Calculated properties

1. KCuCd3S4 [R3m]: HSEsol net magnetic moment μ 0.00 μB/atom
2. Cs4Ca4Br7Cl5 [Pm]: GGA-PBE net magnetic moment μ 0.00 μB/atom
3. TaTe2Br6 [P-1]: r²SCAN net magnetic moment μ 0.00 μB/atom
4. Na2Cr2CP2 [I4/mmm]: r2SCAN+rVV10 (remark: the magnetic order is undecided) net magnetic moment μ 0.56 μB/atom
5. VOs [Pm-3m]: r²SCAN net magnetic moment μ 0.37 μB/atom
6. Cs2PdF4 [C2/m]: r2SCAN+rVV10 net magnetic moment μ 0.00 μB/atom
7. Na2GeO3 [C2/m]: r2SCANh net magnetic moment μ 0.00 μB/atom
8. NaSrCu2P2 [P6_3/mmc]: r²SCAN net magnetic moment μ 0.00 μB/atom